Compound  Symmetry  System  Theory  Result
Sn$_{2}$CdPb$_{2}$S$_{5}$  R$\bar{3}$m, #166  -  HSE03  computed smallest direct gap 0.552 eV
FeFr$_{3}$F$_{6}$(110)  Fm$\bar{3}$m, #225  6.8 Å thin film  r2SCAN+rVV10  largest spin moment on one atom 4.133 μB